DFT results

A (101̄1)-oriented surface of Ge7 Ta10 (P3̄1m) (8.4 Å film) was studied in r²SCAN, where its DOS near E_F (about ±0.2 eV) equals 0.444 states/eV per atom. A (0001)-oriented surface of Al4 Co1 Ni2 (R3̄m) (12.9 Å film) was studied in SCAN+rVV10 (remark: doubtful: it includes the strain energy of another functional's geometry), where its surface energy σ equals 1.95 J/m². Within r²SCAN+D3(BJ), neutral Ag_Al (6-fold site) in Ag4 Al7 Ca3 (P1̄) (28-atom cell) is found to have a DOS near E_F (about ±0.4 eV) of 0.335 states/eV per atom. Fe2 Pd1 Pt5 V1 (Fmm2) was studied in r²SCAN (remark: doubtful), where its ΔE_f equals -0.41 eV per atom.